Ba₂GaAl (R3m, #160) ((0001) in-plane biaxial strain of +3%) was studied in GGA-PBEsol (remark: doubtful), where its mean Fermi speed equals 2.343 10⁵ m/s.
Within GGA-PBEsol, TiPtAu₂ (P4/mmm, #123) is found to have a mean Fermi speed of 1.993 10⁵ m/s, a spin polarization near EF of 58.71 %, an isotropic shear modulus μ (Hill approximation) of 40.80 GPa, a modulus of elasticity (Hill average) of 114.4 GPa, an elastic stiffness coefficient c11 of 246.4 GPa and an elastic stiffness coefficient c12 of 160.2 GPa.
AgYSn2 (P4/mmm) was studied in SCAN (remark: doubtful), where its mean Fermi speed equals 6.657 10⁵ m/s.
Within HSE, HgHf₂Ti (P4/mmm, #123) is found to have a mean Fermi speed of 3.045 10⁵ m/s.